Relaxed structures from a DFT study of a Ga vacancy near the interface of HfO2 on GaN(0001)

They can include metastable forms and reference structures, such as a clean host or a free molecule. Learned potentials proposed many of the starting structures, and made any amorphous part.

A periodic cell (Ga74H4Hf36N75O73, charge +2, net moment 1 μB), relaxed in r2SCAN:
262
Lattice="11.4785 0 0 -0.4415 11.47 0 0.3635 -0.1144 23.3649" pbc="T T T"
N 10.35 7.954 0.023
Ga 0.72 8.549 0.021
N 6.78 0.517 0.051
N 0.67 1.797 0.135
N 9.027 2.779 0.104
N 5.822 3.513 0.111
N 4.953 6.482 0.149
N 2.046 7.216 0.137
N 7.084 8.708 0.179
N 4.248 9.462 0.158
N 3.717 1.096 0.305
N 2.68 4.064 0.266
N 8.142 5.722 0.258
N 9.403 11.054 0.267
Ga 1.395 5.472 0.487
Ga 8.902 9.181 0.682
Ga 2.889 10.697 0.708
Ga 8.542 0.976 0.76
Ga 5.452 1.742 0.845
Ga 7.586 3.904 0.82
Ga 4.447 4.695 0.785
Ga 5.917 10.158 0.835
Ga 0.177 0.057 0.913
Ga 10.79 3.039 0.9
Ga 9.909 6.283 0.929
Ga 2.338 2.309 0.963
Ga 6.71 6.94 0.963
Ga 3.661 7.744 1.007
N 11.258 4.927 1.163
N 8.499 0.826 2.719
N 8.897 9.233 2.688
N 2.774 10.725 2.701
N 5.411 1.61 2.781
N 7.612 3.878 2.776
N 4.497 4.659 2.768
N 3.736 7.75 2.834
N 5.87 10.072 2.775
N -0.31 11.438 2.816
N 2.298 2.292 2.875
N 10.673 2.95 2.858
N 9.661 6.247 2.86
N 6.689 6.921 2.856
N 0.5 8.302 2.993
N 1.135 7.293 3.09
Ga 10.931 4.849 3.248
Ga 6.753 0.335 3.425
Ga 3.681 0.986 3.427
Ga 5.865 3.381 3.428
Ga 7.127 8.741 3.404
Ga 4.104 9.462 3.423
Ga 9.345 10.987 3.393
Ga 0.526 1.762 3.513
Ga 8.9 2.559 3.458
Ga 7.963 5.654 3.499
Ga 4.884 6.46 3.477
Ga 10.041 7.961 3.531
Ga 1.076 10.245 3.451
Ga 2.985 3.904 3.558
N 11.124 4.858 5.254
N 9.349 10.97 5.348
N 6.731 0.284 5.364
N 3.628 1.019 5.362
N 0.524 1.778 5.427
N 8.911 2.566 5.399
N 5.821 3.345 5.367
N 2.733 4.088 5.399
N 8.018 5.627 5.427
N 4.942 6.4 5.41
N 10.204 7.944 5.43
N 7.151 8.697 5.362
N 4.074 9.463 5.374
N 0.972 10.195 5.372
N 1.821 7.152 5.49
Ga 11.548 -0.015 6.022
Ga 8.486 0.772 6.028
Ga 5.4 1.541 5.988
Ga 2.291 2.274 6.024
Ga 10.69 3.093 6.007
Ga 7.59 3.839 6.032
Ga 4.52 4.638 6.036
Ga 1.383 5.411 5.975
Ga 9.809 6.126 6.01
Ga 6.693 6.927 6.043
Ga 3.562 7.663 5.974
Ga 0.531 8.392 6.035
Ga 5.825 9.961 6.012
Ga 2.749 10.695 6.02
Ga 8.885 9.21 6.067
N 5.399 1.507 7.917
N 2.295 2.277 7.947
N 11.543 -0.002 7.964
N 8.483 0.737 7.973
N 10.685 3.068 7.988
N 7.594 3.812 7.969
N 4.502 4.59 7.956
N 1.383 5.323 7.972
N 9.795 6.109 7.971
N 6.692 6.899 7.994
N 3.603 7.646 7.975
N 0.479 8.409 8.002
N 8.89 9.18 8.008
N 5.819 9.93 7.959
N 2.723 10.689 7.955
Ga 3.637 1.006 8.544
Ga 5.814 3.287 8.543
Ga 6.707 0.228 8.59
Ga 0.537 1.767 8.599
Ga 8.91 2.518 8.58
Ga 2.735 4.066 8.551
Ga 11.11 4.858 8.645
Ga 8.015 5.612 8.585
Ga 4.915 6.382 8.61
Ga 1.83 7.128 8.566
Ga 4.058 9.414 8.596
Ga 0.945 10.19 8.573
Ga 10.199 7.896 8.651
Ga 7.13 8.68 8.666
Ga 9.361 10.942 8.66
N 6.711 0.195 10.532
N 3.656 0.998 10.461
N 5.816 3.252 10.461
N 2.776 4.028 10.487
N 7.981 5.582 10.531
N 0.935 10.187 10.503
N 0.567 1.759 10.586
N 8.902 2.477 10.555
N 4.886 6.351 10.579
N 1.8 7.105 10.58
N 10.177 7.876 10.616
N 7.117 8.671 10.621
N 4.037 9.411 10.557
N 9.378 10.927 10.62
N 11.106 4.855 10.66
Ga 7.553 3.779 11.034
Ga 5.41 1.489 11.14
Ga 2.384 2.258 11.111
Ga 10.675 3.032 11.072
Ga 4.534 4.526 11.126
Ga 1.476 5.271 11.121
Ga 0.469 8.429 11.103
Ga 2.708 10.705 11.056
Ga 11.58 -0.04 11.242
Ga 8.446 0.665 11.168
Ga 6.673 6.879 11.159
Ga 3.561 7.648 11.176
Ga 9.697 6.113 11.29
Ga 5.771 9.936 11.272
Ga 8.879 9.153 11.368
O 2.471 10.993 12.839
O 5.406 1.246 12.942
O 10.582 2.796 12.934
O 7.487 3.623 12.897
O 2.084 5.221 12.941
H 8.849 9.256 12.923
O 2.528 2.319 13.009
O 4.823 4.191 12.956
O 6.393 6.82 13.008
O 0.615 8.581 12.99
O 0.312 0.017 13.127
O 8.302 0.583 13.105
O 9.188 6.208 13.055
O 3.371 7.823 13.078
O 5.633 9.908 13.136
Hf 0.686 1.872 13.911
Hf 8.801 2.444 13.879
Hf 1.512 6.985 13.868
Hf 3.951 0.753 14.09
Hf 6.463 5.039 14.104
Hf 5.1 7.949 14.178
Hf 3.358 4.295 14.329
Hf 1.215 10.135 14.306
O 11.394 5.922 14.628
O 4.7 5.976 14.649
Hf 6.878 10.983 14.583
O 6.791 8.926 14.948
O 8.798 4.088 15.035
Hf 9.382 6.166 14.981
O 1.464 3.344 15.107
O 3.087 10.371 15.102
O 1.87 0.772 15.16
O 10.448 1.805 15.347
O 4.038 2.436 15.402
O 2.384 5.845 15.415
O 5.59 0.301 15.504
O 1.419 8.222 15.47
O 7.746 1.698 15.564
O 7.389 6.319 15.641
O 5.946 4.061 15.82
O -0.133 10.149 15.802
O 8.541 10.643 15.868
O 4.232 8.274 16.117
Hf 0.645 4.841 16.244
O 9.672 7.896 16.22
Hf 10.64 0.131 16.634
Hf 7.766 8.691 16.641
Hf 6.017 2.136 16.652
Hf 2.512 2.028 16.841
O 9.922 5.221 16.767
Hf 4.193 10.287 16.777
Hf 9.26 3.067 16.894
Hf 2.901 7.031 17.004
Hf -0.013 8.535 17.134
O 6.231 10.089 17.096
O 2.375 4.105 17.243
Hf 6.522 5.397 17.439
O 4.466 5.771 17.399
O 0.729 6.479 17.423
O 3.514 0.335 17.619
O 7.449 3.398 17.608
O 11.256 3.607 17.604
O 0.876 1.262 17.689
O 6.725 7.448 17.938
O 2.007 8.779 17.899
O 9.76 1.38 17.998
O 4.151 2.606 18.234
O 10.634 10.171 18.166
O 6.088 0.865 18.332
O 8.191 9.461 18.618
Hf 10.298 5.548 18.723
O 8.344 5.786 18.738
Hf 3.603 4.506 18.828
O 4.399 9.772 18.808
O 10.595 7.552 19.054
Hf 6.384 10.473 19.103
Hf 11.487 2.353 19.217
O 5.706 4.668 19.238
O 2.848 6.549 19.235
O 9.857 3.649 19.527
Hf 4.288 0.922 19.565
O 1.737 3.527 19.631
Hf 7.774 7.514 19.725
Hf 2.844 8.898 19.707
Hf 9.63 10.443 19.882
O 8.326 0.083 20.349
O 11.319 0.615 20.32
O 2.37 10.715 20.278
O 6.421 8.886 20.44
O 5.686 -0.1 20.707
O 5.391 2.35 20.792
O 9.039 8.658 20.899
O 2.734 1.54 21.024
O 3.782 4.615 21.009
O 10.037 5.814 21.01
O 1.371 7.944 21.024
Hf 10.812 7.741 21.147
O 4.03 7.98 21.12
O 11.169 9.827 21.13
O 7.775 3.238 21.179
Hf 5.982 4.282 21.155
O 6.804 6.365 21.15
Hf 7.024 1.204 21.415
O 11.42 2.959 21.371
Hf 2.767 6.415 21.354
Hf 1.413 -0.055 21.474
Hf 9.676 3.87 21.523
Hf 1.931 3.32 21.659
O 1.234 5.255 21.898
Hf 5.779 8.055 22.127
H 8.353 5.869 22.643
H 9.823 10.954 22.616
H 4.034 1.1 22.657
N 1.436 10.295 23.361

A periodic cell (Ga74H4Hf36N75O73, charge +4, net moment 1 μB), relaxed in HSE06:
262
Lattice="11.4785 0 0 -0.4415 11.47 0 0.3635 -0.1144 23.3649" pbc="T T T"
N 10.359 7.955 0.027
N 6.776 0.516 0.059
N 9.03 2.784 0.118
N 5.824 3.519 0.124
N 0.661 1.812 0.167
N 4.955 6.499 0.201
N 2.043 7.199 0.165
N 7.082 8.716 0.197
N 4.24 9.453 0.204
N 3.715 1.097 0.315
N 2.688 4.06 0.28
N 8.143 5.733 0.286
N 9.402 11.056 0.274
Ga 1.395 5.451 0.475
Ga 8.915 9.177 0.65
Ga 2.877 10.702 0.686
Ga 8.539 0.978 0.757
Ga 5.452 1.748 0.837
Ga 7.587 3.91 0.814
Ga 4.45 4.699 0.781
Ga 5.915 10.164 0.832
Ga 0.179 0.06 0.891
Ga 10.787 3.044 0.904
Ga 9.922 6.292 0.918
Ga 2.338 2.312 0.962
Ga 6.715 6.948 0.967
Ga 3.653 7.741 1.008
N 11.272 4.939 1.222
N 8.485 0.814 2.72
N 8.909 9.24 2.688
N 2.77 10.733 2.708
N 0.115 -0.008 2.808
N 5.416 1.616 2.78
N 7.61 3.88 2.778
N 4.498 4.663 2.778
N 5.847 10.065 2.782
N 2.298 2.288 2.883
N 10.64 2.938 2.862
N 9.654 6.248 2.863
N 6.669 6.938 2.867
N 3.642 7.729 2.877
N 1.387 7.311 3.021
N 0.778 8.241 3.005
Ga 10.878 4.806 3.241
Ga 6.744 0.333 3.424
Ga 3.702 1.006 3.423
Ga 5.868 3.384 3.425
Ga 7.105 8.755 3.404
Ga 4.091 9.466 3.423
Ga 9.337 11 3.397
Ga 0.516 1.797 3.51
Ga 8.874 2.546 3.459
Ga 7.934 5.645 3.496
Ga 4.876 6.454 3.477
Ga 1.096 10.458 3.515
Ga 3.004 3.884 3.553
Ga 9.881 7.927 3.587
N 11.137 4.872 5.236
N 9.355 10.98 5.349
N 6.734 0.293 5.361
N 3.635 1.025 5.358
N 0.529 1.792 5.422
N 8.91 2.573 5.397
N 5.824 3.354 5.364
N 2.741 4.098 5.39
N 8.03 5.635 5.421
N 4.953 6.406 5.41
N 10.222 7.954 5.424
N 7.164 8.704 5.36
N 4.082 9.473 5.375
N 0.98 10.22 5.384
N 1.849 7.166 5.67
Ga 11.533 0.021 6.044
Ga 8.484 0.784 6.034
Ga 5.409 1.552 5.992
Ga 2.3 2.273 6.027
Ga 10.682 3.091 6.009
Ga 7.592 3.844 6.036
Ga 4.533 4.639 6.042
Ga 1.374 5.327 6.012
Ga 9.811 6.118 6.023
Ga 6.714 6.931 6.047
Ga 3.675 7.701 6.034
Ga 5.843 9.98 6.017
Ga 2.775 10.717 6.044
Ga 0.487 8.471 6.073
Ga 8.879 9.239 6.083
N 5.404 1.516 7.914
N 2.3 2.287 7.94
N 11.549 0.007 7.967
N 8.489 0.745 7.969
N 10.691 3.079 7.978
N 7.6 3.821 7.964
N 4.508 4.598 7.954
N 1.39 5.341 7.964
N 9.803 6.119 7.965
N 6.698 6.906 7.988
N 3.607 7.654 7.984
N 0.493 8.417 7.996
N 8.901 9.187 8.006
N 5.825 9.935 7.954
N 2.732 10.698 7.96
Ga 5.824 3.292 8.549
Ga 6.713 0.237 8.593
Ga 3.645 1.021 8.552
Ga 0.544 1.78 8.606
Ga 8.913 2.526 8.584
Ga 2.749 4.067 8.557
Ga 8.019 5.617 8.591
Ga 4.931 6.379 8.623
Ga 1.838 7.137 8.605
Ga 4.07 9.433 8.615
Ga 0.956 10.211 8.587
Ga 11.107 4.863 8.654
Ga 10.199 7.9 8.661
Ga 7.135 8.685 8.67
Ga 9.364 10.954 8.668
N 6.715 0.199 10.524
N 3.659 1.006 10.459
N 8.906 2.484 10.547
N 5.822 3.259 10.459
N 2.776 4.036 10.479
N 7.987 5.588 10.526
N 0.941 10.191 10.499
N 0.572 1.767 10.575
N 11.112 4.859 10.646
N 4.89 6.357 10.573
N 1.804 7.111 10.575
N 10.189 7.882 10.605
N 7.123 8.673 10.612
N 4.041 9.415 10.556
N 9.384 10.935 10.613
Ga 7.558 3.786 11.039
Ga 5.416 1.494 11.142
Ga 2.386 2.264 11.114
Ga 10.678 3.034 11.069
Ga 4.537 4.53 11.123
Ga 1.478 5.274 11.122
Ga 0.475 8.439 11.112
Ga 2.715 10.714 11.06
Ga 11.585 -0.032 11.241
Ga 8.449 0.67 11.165
Ga 6.68 6.884 11.162
Ga 3.567 7.652 11.184
Ga 9.704 6.12 11.288
Ga 5.78 9.941 11.268
Ga 8.885 9.16 11.357
O 2.469 11.001 12.833
O 5.407 1.238 12.935
O 10.586 2.784 12.918
O 7.492 3.634 12.898
O 4.805 4.191 12.945
O 2.065 5.23 12.93
H 8.859 9.258 12.914
O 2.52 2.333 13.003
O 9.215 6.224 13.045
O 6.388 6.811 13
O 0.627 8.581 12.985
O 0.318 0.02 13.115
O 8.304 0.583 13.09
O 3.373 7.816 13.069
O 5.646 9.898 13.123
Hf 0.681 1.87 13.914
Hf 8.806 2.441 13.87
Hf 1.508 6.985 13.876
Hf 3.952 0.754 14.087
Hf 6.436 5.034 14.097
Hf 5.1 7.946 14.174
Hf 3.337 4.285 14.315
Hf 1.217 10.144 14.302
O 11.396 5.93 14.637
O 4.691 5.974 14.642
Hf 6.876 10.977 14.56
O 6.782 8.925 14.949
O 8.85 4.073 15.025
Hf 9.38 6.162 14.972
O 1.874 0.769 15.146
O 1.463 3.341 15.105
O 3.092 10.38 15.089
O 10.45 1.789 15.332
O 4.033 2.429 15.4
O 2.381 5.835 15.405
O 5.597 0.297 15.494
O 7.749 1.704 15.55
O 1.424 8.227 15.469
O 7.384 6.275 15.613
O 5.928 4.052 15.817
O -0.133 10.145 15.796
O 8.527 10.641 15.864
O 4.219 8.278 16.1
Hf 0.643 4.841 16.242
O 9.662 7.889 16.22
Hf 10.641 0.122 16.628
Hf 6.029 2.13 16.638
Hf 7.771 8.717 16.635
Hf 2.511 2.023 16.831
O 9.912 5.229 16.772
Hf 4.19 10.286 16.766
Hf 9.259 3.065 16.875
Hf 2.892 7.035 16.985
Hf -0.015 8.524 17.117
O 6.217 10.082 17.102
O 2.366 4.097 17.241
Hf 6.51 5.388 17.417
O 4.444 5.782 17.421
O 0.744 6.479 17.402
O 3.508 0.329 17.61
O 7.449 3.397 17.588
O 11.243 3.616 17.606
O 0.868 1.257 17.669
O 6.727 7.433 17.904
O 1.998 8.76 17.907
O 9.766 1.382 17.983
O 4.122 2.597 18.248
O 10.602 10.149 18.151
O 6.067 0.857 18.328
O 8.163 9.44 18.626
Hf 10.279 5.529 18.721
Hf 3.587 4.497 18.819
O 8.33 5.777 18.763
O 4.38 9.757 18.8
O 10.639 7.518 19.066
Hf 6.362 10.466 19.099
Hf 11.472 2.33 19.193
O 5.696 4.647 19.22
O 2.819 6.562 19.28
Hf 4.275 0.91 19.544
O 9.849 3.63 19.522
O 1.734 3.511 19.633
Hf 7.716 7.502 19.707
Hf 2.848 8.873 19.704
Hf 9.609 10.42 19.871
O 2.344 10.69 20.25
O 8.31 0.062 20.341
O 11.308 0.589 20.294
O 6.386 8.877 20.44
O 5.228 11.357 20.699
O 5.386 2.331 20.794
O 9.009 8.615 20.876
O 2.724 1.508 21.038
O 3.784 4.604 21.01
O 10.038 5.777 21.032
Hf 5.983 4.249 21.118
Hf 10.771 7.713 21.128
O 1.356 7.961 21.138
O 11.125 9.808 21.139
O 7.771 3.204 21.189
O 6.756 6.365 21.165
O 4.009 7.975 21.163
Hf 1.399 -0.079 21.434
Hf 7.01 1.181 21.403
O 11.421 2.925 21.362
Hf 2.775 6.39 21.364
Hf 9.678 3.834 21.503
Hf 1.929 3.297 21.638
O 1.238 5.232 21.922
Hf 5.775 8.044 22.126
H 9.827 10.959 22.625
H 4.021 1.103 22.668
H 8.369 5.862 22.668
Ga 1.112 8.431 23.212
N 1.435 10.303 23.345

A periodic cell (Ga74H4Hf36N75O73, charge +3), relaxed in HSE06:
262
Lattice="11.4785 0 0 -0.4415 11.47 0 0.3635 -0.1144 23.3649" pbc="T T T"
N 10.36 7.954 0.025
N 6.78 0.52 0.061
N 9.034 2.787 0.121
N 5.826 3.52 0.124
N 0.667 1.816 0.165
N 4.96 6.496 0.181
N 2.049 7.201 0.15
N 7.086 8.715 0.194
N 4.245 9.461 0.183
N 3.717 1.1 0.318
N 2.69 4.061 0.274
N 8.149 5.732 0.286
N 9.406 11.058 0.278
Ga 1.4 5.457 0.483
Ga 8.916 9.178 0.665
Ga 2.881 10.704 0.698
Ga 8.542 0.979 0.765
Ga 5.454 1.749 0.846
Ga 7.589 3.911 0.822
Ga 4.452 4.7 0.788
Ga 5.917 10.163 0.836
Ga 0.183 0.064 0.9
Ga 10.791 3.049 0.916
Ga 9.926 6.292 0.93
Ga 2.341 2.316 0.971
Ga 6.716 6.948 0.971
Ga 3.661 7.745 0.998
N 11.279 4.942 1.227
N 8.488 0.816 2.725
N 8.914 9.237 2.692
N 2.769 10.736 2.708
N 0.119 -0.005 2.812
N 5.416 1.617 2.784
N 7.611 3.881 2.782
N 4.496 4.664 2.777
N 3.671 7.74 2.846
N 5.852 10.068 2.781
N 2.298 2.296 2.887
N 10.644 2.941 2.867
N 9.658 6.251 2.867
N 6.672 6.935 2.867
N 0.766 8.308 2.931
N 1.358 7.37 3.075
Ga 10.884 4.812 3.267
Ga 6.744 0.332 3.431
Ga 3.697 1.005 3.431
Ga 5.865 3.387 3.432
Ga 7.106 8.752 3.41
Ga 4.089 9.462 3.432
Ga 9.341 10.998 3.403
Ga 0.519 1.795 3.52
Ga 8.878 2.548 3.468
Ga 7.936 5.649 3.504
Ga 4.867 6.461 3.485
Ga 1.091 10.429 3.518
Ga 3.001 3.894 3.572
Ga 9.901 7.929 3.598
N 11.13 4.864 5.248
N 6.73 0.287 5.366
N 3.631 1.024 5.364
N 0.526 1.785 5.429
N 8.909 2.57 5.404
N 5.822 3.352 5.369
N 2.736 4.093 5.403
N 8.023 5.635 5.427
N 4.942 6.407 5.413
N 10.22 7.954 5.434
N 7.161 8.703 5.363
N 4.075 9.464 5.377
N 0.975 10.213 5.387
N 9.352 10.978 5.352
N 1.831 7.157 5.496
Ga 11.539 0.004 6.044
Ga 8.482 0.779 6.036
Ga 5.404 1.549 5.993
Ga 2.295 2.28 6.031
Ga 10.688 3.096 6.015
Ga 7.59 3.844 6.038
Ga 4.524 4.643 6.043
Ga 1.391 5.417 5.986
Ga 9.813 6.119 6.024
Ga 6.694 6.932 6.047
Ga 3.567 7.666 5.998
Ga 0.552 8.397 6.047
Ga 5.827 9.966 6.017
Ga 2.767 10.706 6.039
Ga 8.885 9.229 6.084
N 5.401 1.513 7.917
N 2.297 2.281 7.948
N 11.545 0.005 7.971
N 8.485 0.742 7.974
N 10.686 3.073 7.986
N 7.597 3.818 7.968
N 4.505 4.594 7.958
N 1.383 5.328 7.971
N 9.798 6.115 7.97
N 6.696 6.903 7.991
N 3.608 7.652 7.983
N 0.483 8.417 7.999
N 8.894 9.185 8.009
N 5.822 9.934 7.957
N 2.728 10.695 7.961
Ga 3.64 1.014 8.549
Ga 5.818 3.292 8.547
Ga 2.737 4.07 8.55
Ga 6.708 0.232 8.59
Ga 0.541 1.775 8.604
Ga 8.91 2.524 8.583
Ga 11.112 4.862 8.647
Ga 8.017 5.617 8.589
Ga 4.92 6.385 8.613
Ga 1.833 7.133 8.569
Ga 4.063 9.419 8.603
Ga 0.949 10.198 8.578
Ga 10.204 7.901 8.653
Ga 7.131 8.682 8.666
Ga 9.362 10.95 8.665
N 6.712 0.197 10.526
N 3.658 1.004 10.461
N 5.821 3.256 10.461
N 2.775 4.033 10.481
N 7.984 5.586 10.529
N 0.939 10.191 10.5
N 0.57 1.764 10.58
N 8.903 2.482 10.553
N 4.888 6.354 10.573
N 1.801 7.11 10.571
N 10.184 7.881 10.608
N 7.12 8.671 10.613
N 4.039 9.414 10.556
N 9.382 10.933 10.614
N 11.107 4.857 10.65
Ga 7.555 3.785 11.038
Ga 5.413 1.491 11.139
Ga 2.385 2.264 11.109
Ga 10.677 3.034 11.066
Ga 4.534 4.529 11.115
Ga 1.475 5.276 11.108
Ga 0.475 8.434 11.1
Ga 2.712 10.71 11.054
Ga 11.584 -0.036 11.236
Ga 8.447 0.667 11.16
Ga 6.674 6.882 11.156
Ga 3.561 7.649 11.17
Ga 9.702 6.119 11.284
Ga 5.775 9.937 11.262
Ga 8.883 9.156 11.354
O 2.47 11.001 12.834
O 5.408 1.237 12.937
O 10.586 2.781 12.92
O 7.491 3.636 12.903
O 4.803 4.191 12.944
O 2.061 5.226 12.929
H 8.848 9.261 12.913
O 2.523 2.333 13.006
O 9.214 6.22 13.047
O 6.387 6.815 13.001
O 0.626 8.581 12.983
O 0.318 0.017 13.118
O 8.304 0.581 13.091
O 3.371 7.816 13.067
O 5.647 9.898 13.124
Hf 0.682 1.867 13.91
Hf 8.806 2.441 13.865
Hf 1.51 6.985 13.867
Hf 3.951 0.754 14.086
Hf 6.427 5.037 14.093
Hf 5.097 7.948 14.169
Hf 3.328 4.284 14.304
Hf 1.217 10.141 14.297
O 11.396 5.931 14.639
O 4.686 5.974 14.64
Hf 6.875 10.976 14.554
O 8.872 4.066 15.027
Hf 9.38 6.159 14.971
O 6.781 8.925 14.953
O 1.873 0.769 15.149
O 1.46 3.338 15.109
O 3.092 10.38 15.091
O 10.453 1.783 15.333
O 4.034 2.429 15.401
O 2.379 5.833 15.403
O 5.599 0.295 15.494
O 7.75 1.704 15.547
O 1.425 8.224 15.466
O 7.386 6.265 15.611
O 5.934 4.051 15.818
O -0.131 10.142 15.796
O 8.53 10.642 15.864
O 4.221 8.278 16.101
Hf 0.642 4.843 16.243
O 9.663 7.89 16.218
Hf 10.646 0.123 16.629
Hf 6.031 2.13 16.635
Hf 7.776 8.725 16.636
Hf 2.512 2.026 16.831
O 9.914 5.232 16.777
Hf 4.19 10.286 16.768
Hf 9.265 3.063 16.874
Hf 2.895 7.031 16.984
Hf -0.012 8.522 17.116
O 6.218 10.083 17.107
O 2.365 4.1 17.245
Hf 6.516 5.386 17.419
O 4.45 5.78 17.418
O 0.748 6.481 17.403
O 3.51 0.331 17.61
O 7.455 3.396 17.587
O 11.243 3.616 17.608
O 0.871 1.259 17.673
O 6.738 7.433 17.902
O 2.003 8.761 17.904
O 9.768 1.379 17.984
O 4.121 2.598 18.249
O 10.609 10.148 18.153
O 6.069 0.861 18.327
O 8.167 9.45 18.625
Hf 10.278 5.527 18.727
Hf 3.59 4.5 18.823
O 8.33 5.773 18.765
O 4.381 9.763 18.803
O 10.633 7.517 19.064
Hf 6.365 10.47 19.103
Hf 11.478 2.335 19.201
O 5.698 4.647 19.223
O 2.824 6.559 19.272
Hf 4.278 0.913 19.547
O 9.854 3.63 19.53
O 1.735 3.512 19.638
Hf 7.726 7.505 19.708
Hf 2.848 8.873 19.704
Hf 9.614 10.425 19.872
O 8.313 0.067 20.345
O 11.312 0.592 20.298
O 2.349 10.69 20.255
O 6.392 8.877 20.436
O 5.233 11.363 20.7
O 5.389 2.336 20.796
O 9.017 8.621 20.875
O 2.726 1.51 21.036
O 3.787 4.607 21.009
O 10.042 5.781 21.031
Hf 5.985 4.258 21.128
Hf 10.779 7.718 21.133
O 1.36 7.959 21.12
O 11.132 9.811 21.137
O 7.774 3.211 21.192
O 6.768 6.365 21.157
O 4.017 7.971 21.15
Hf 1.405 -0.078 21.442
Hf 7.013 1.187 21.41
O 11.423 2.927 21.367
Hf 2.774 6.393 21.367
Hf 9.681 3.838 21.515
Hf 1.93 3.298 21.65
O 1.239 5.231 21.92
Hf 5.778 8.048 22.129
H 9.828 10.958 22.629
H 4.024 1.105 22.672
H 8.374 5.865 22.668
Ga 1.11 8.432 23.245
N 1.437 10.304 23.347
